Simulation summary

crystal  space group  system  theory  remark  result
InSnTe  R3̄m  2D slab, 2 layers  HSE06+D3(BJ)  -  calculated direct gap Eg,dir 0.717 eV
PtAl₂In₂Ga  P4̄m2  -  HISS  -  calculated bandgap energy 0.00 eV
In3N2P  Imm2  (100) surface, 7.4 Å film  BEEF-vdW  -  E_vac − E_VBM 5.35 eV
Sb3AsTe3  C2/m  neutral Te vacancy (site 1 of 3), 42-atom cell, from the pure elements  optPBE-vdW  doubtful: it includes the strain energy of another functional's geometry  energy of formation 1.47 eV
BaCaO₂  P6̄m2  -  HSEsol  -  calculated bandgap energy 4.01 eV
SnGe₃Te₄  R3m  neutral Ge vacancy, 32-atom cell, from the pure elements  DFT (r2SCAN)  -  energy of formation 0.33 eV
Ge  P4₂/mnm  (101) surface plane, 9.7 Å film, hydrogen-capped  hybrid DFT (HSE06)  -  E_vac − E_VBM 5.38 eV
Pt₄Bi₃SbSe₄  Cm  -  DFT (PBEsol)  -  ΔH_mix relative to PtSbSe (Pmn21) and PtBiSe (Pmn21) -2.736 meV/atom
stannite Cu₂ZnSiTe₄  I4̄2m  As-on-Zn substitution, 1 in 4  DFT (r2SCAN)  doubtful  total spin moment ms of the cell 0.111 μ_B; largest on-site spin moment 0.040 μ_B
Hf₄ZrCN₄  I4mm  neutral native C interstitial, 50-atom cell, from the pure elements  optPBE-vdW  doubtful: it includes the strain energy of another functional's geometry  energy of formation 4.39 eV
AgNiTe₂  R3̄m  Mg-on-Ag substitution, 1 in 7  DFT (r2SCAN)  -  N(E) within ~0.4 eV of EF 0.554 states/eV per atom
LaTa2Ir2  I4/mmm  neutral La vacancy, 25-atom cell, from the pure elements  TM  doubtful: it includes the strain energy of another functional's geometry  energy of formation 4.86 eV
NaZnSO4F  C2/c  -  DD-RSH-CAM  -  calculated largest gap near EF 9.854 eV; calculated occupied-unoccupied gap 9.854 eV
Cd2HgO3  R-3m  Au substituting for Cd, 1 in 8  DFT (PBEsol)  -  substitutional energy 2.81 eV
Mg3RhCu2  P-3m1  (10-10) surface, 15.2 Å film  DFT (r2SCAN)  -  γ_surf 1.29 J/m2
MgV2O5  Cmcm  -  DFT (r2SCAN)  -  largest on-site spin moment 1.019 μ_B